Computed values

formula; system; functional; remark; vertical ionization energy [eV]; adiabatic ionization energy [eV]; vertical electron affinity [eV]; adiabatic electron affinity [eV]; anion vertical detachment energy [eV]
gaseous ScCl2(NCO); name: dichloro(isocyanato)scandium; ωB97M-V//ωB97X-D3(BJ); not checked against measurements; 11.12; 10.62; 1.59; 1.93; 2.27